Calculated properties

Crystal & Symmetry & System & Theory & Summed spin population Σρ(Ga) [electrons] & Summed spin population Σρ(Li) [electrons] & Summed spin population Σρ(N) [electrons] & Summed spin population Σρ(O) [electrons] \\
\hline
beta-gallium sesquioxide & #12 & lithium replacing gallium next to nitrogen replacing oxygen, 0 charge state, total spin 1/2, 3-coordinate O site (average O–Ga distance 1.91 Å) and 6-coordinate Ga site (average Ga–O distance 2.00 Å), approximate point group C1 & HSE06 hybrid DFT & 0.00 & 0.00 & 0.72 & 0.28 \\